Simulation summary

Formula  Symmetry  Theory  Result
CsTlCuCl₄  P2₁/m  r²SCAN+U+rVV10  distance between the nearest copper and chlorine atoms 2.22 Å; distance between the nearest thallium and chlorine atoms 3.08 Å; distance between the nearest cesium and chlorine atoms 3.43 Å
PdPt₁₄As  Amm2  r2SCAN  number of 4d electrons per palladium atom in filled states 9.2; centroid of the occupied Pd 4d PDOS (EF = 0) -2.97 eV; number of 5d electrons per platinum atom in filled states 8.9; centroid of the occupied Pt 5d PDOS (EF = 0) -3.34 eV; number of 4s electrons per arsenic atom in filled states 1.8; centroid of the occupied As 4s PDOS (EF = 0) -11.56 eV
La₃CoIn  R-3c  r2SCAN  reflectance at 450 nm 50 %; reflectance at 550 nm 53 %; reflectance at 633 nm 51 %; reflectance at 650 nm 52 %
Mg(NH₃)₂I₂  C2/m  r²SCAN+rVV10  shear modulus μ 8.8 GPa; modulus of elasticity in tension 22.4 GPa; Poisson's ratio ν 0.27; crystal density 3.13 g/cc; bulk modulus under hydrostatic loading 16.1 GPa; AU 0.49
HfRhPt₂  P4/mmm  r2SCAN  interband part of Im ε(ω) at a photon energy of 3 eV 30; interband part of Im ε(ω) at a photon energy of 5 eV 11
ScMnB₄  Pbam  r2SCAN  largest spin magnetic moment in an atom-centered sphere 1.77 Bohr magnetons; splitting between spin-up and spin-down bands averaged over the top 1 eV of filled states 0.050 eV; mean spin-splitting energy over the first 1 eV of the unoccupied bands 0.060 eV; max. current spin polarization P_max 31 %; relative energy of the lowest-lying non-altermagnetic spin structure (lowest altermagnet taken as zero) 5.2 meV per magnetic atom
C16H16BrF3O2  P21  r²SCAN+rVV10  DOS effective mass md* of the conduction band 17 m₀; effective density of states at the conduction band edge at 300 K 1.7e+21 per cm³; E_CB2 − E_CB1 0.00 eV; hole effective mass mp* 16 m₀; density of states effective mass of holes 7.9 m₀; effective DOS Nv (T = 300 K) 5.5e+20 per cm³
Y₄NiIr₃  Pmmm  r2SCAN  11 component of the elastic stiffness tensor in Voigt notation 184 GPa; 12 component of the elastic stiffness tensor in Voigt notation 92.4 GPa; 13 component of the elastic stiffness tensor in Voigt notation 90.4 GPa; 22 component of the elastic stiffness tensor in Voigt notation 200 GPa; 23 component of the elastic stiffness tensor in Voigt notation 89.8 GPa; 33 component of the elastic stiffness tensor in Voigt notation 198 GPa
CaHfZrIr2  I-4m2  r2SCAN  interband part of Im ε(ω) at a photon energy of 3 eV 9.9; interband part of Im ε(ω) at a photon energy of 5 eV 11
CeMnNi₄  F-43m  r2SCAN  E_f -0.31 eV per atom
Ca₃Mg₂Ga  Cmmm  r2SCAN  main component Vzz of the EFG tensor at Ga 0.87 ×10²¹ V/m²; quadrupole asymmetry parameter for gallium 0.82; Ga quadrupolar coupling magnitude 3.58 MHz; highest NQR transition frequency for Ga 1.98 MHz
ScTi₅Co₆  Immm  r2SCAN  calculated E_gap 0.00 eV
Nb₂Pd₈Pt  C2/m  r2SCAN  11 component of the elastic stiffness tensor in Voigt notation 313 GPa; 12 component of the elastic stiffness tensor in Voigt notation 179 GPa; 13 component of the elastic stiffness tensor in Voigt notation 127 GPa; 22 component of the elastic stiffness tensor in Voigt notation 281 GPa; 23 component of the elastic stiffness tensor in Voigt notation 165 GPa; 33 component of the elastic stiffness tensor in Voigt notation 322 GPa
Na(CH₄ON₂)Cl·H₂O  C2  r²SCAN+rVV10  energy separation between the two highest valence bands 0.00 eV
CoNiZn₂  P4/mmm  r²SCAN + spin-orbit coupling  μ_orb of Co (spins ∥ a) 0.070 Bohr magnetons; m_orb(Co) for M ∥ b 0.067 Bohr magnetons
YScPdCu  F-43m  r2SCAN  real dielectric function ε1(633 nm) -5.5; imaginary part of the relative permittivity at 633 nm 8.8
Ba₂HoO₃Cl  P4/nmm  r2SCAN  distance between the nearest holmium and oxygen atoms 2.13 Å; distance between the nearest barium and oxygen atoms 2.51 Å; distance between the nearest holmium and chlorine atoms 3.06 Å
LaGaTe₂  P2₁/m  r²SCAN+rVV10  electron band mass 0.43 m₀
Li₄Pd₃  I4/mmm  r2SCAN  mean Bader basin volume V_Bader of Li 3.3 Å3; mean Bader basin volume V_Bader of Pd 26.9 Å3
BaPt₂P  I4₁/amd  r²SCAN+rVV10  E_f -0.99 eV per atom
Sc₃InP  Pm-3m  r2SCAN  E_f -0.86 eV per atom
Zr3Ni4Sb4  I-42m  r2SCAN  mean atoms-in-molecules (AIM) charge on Zr 1.57 e; mean atoms-in-molecules (AIM) charge on Ni -0.71 e; mean atoms-in-molecules (AIM) charge on Sb -0.47 e
BaSc2Se4  Pnma  r²SCAN+rVV10  hole effective mass along a 0.30 m₀; c-axis hole mass mh,c 1.2 m₀; hole effective mass along b 1.7 m₀
AgPbScF₆  P-31c  r²SCAN + spin-orbit coupling  SOC-induced valence-band spin splitting 0.00 meV; spin-splitting coefficient αVB 0.00 eV Å; SOC-induced conduction-band spin splitting 0.00 meV; spin-splitting strength α in the conduction band 0.00 eV Å